Computed values

A free-standing 2D crystal of PbSnO2 (P4/nmm, tetragonal) (1 layer) was studied in PBE+D3(BJ), where its mean nearest-neighbor separation equals 2.281 Å, its distance between the outermost atomic planes equals 2.407 Å and its lattice parameter along the a axis equals 3.907 Å.

Within DFT-PBEsol, the (100) facet of ZrTiSi2 (P21/m, monoclinic) (15.4 Å film) is found to have a specific surface energy of 2.0 J m-2.

The (0001) facet of beta-silicon nitride (4.4 Å film) was studied in HSE06@PBE, where its ionisation energy equals 6.8 eV.

The (10-10) surface of δ′-NbN (P63/mmc) (5.2 Å film) was studied in DFT-PBE, where its workfunction equals 3.6 eV. Measurements on NbN (phase not stated) find a work function of 3.92 eV.

A titanium atom occupying an aluminum lattice site in MgScAlO4 (R3m, rhombohedral) (under +0.5% of biaxial strain in the (0001) plane (on the ordered crystal's own axes), 1 in 4) was studied in DFT-PBE, where its lattice parameter along the a axis equals 3.285 Å, its c equals 25.29 Å, its mean dopant–neighbour distance over the 5 closest atoms equals 1.991 Å and its volume change per atom equals 1.305 %.

The (010) facet of NaLiAl2O4 (C2/m, monoclinic) (5.7 Å film) was studied in DFT-PBE, where its electron affinity χ equals 1.9 eV.

A neutral Nb vacancy (site 1 of 3) in NbSiC2 (P3m1) (48-atom cell, from the pure elements) was studied in PET-MAD-S 1.6 (machine-learned potential), where its defect formation enthalpy ΔH_f equals 4.6 eV.

Within HSE06@PBE, MgZrO3 (magnesium zirconate) (R3c, rhombohedral) is found to have a theoretical E_gap of 6.8 eV.